Task: estimate the r²SCAN result for monoclinic Li₄Zn(PO₄)₂ (space group P2₁/c).
Answer: elastic constant (C11) 123 GPa, elastic constant (C12) 45.3 GPa, elastic constant (C13) 31.3 GPa, elastic constant (C22) 108 GPa, elastic constant (C23) 40.7 GPa and elastic constant (C33) 122 GPa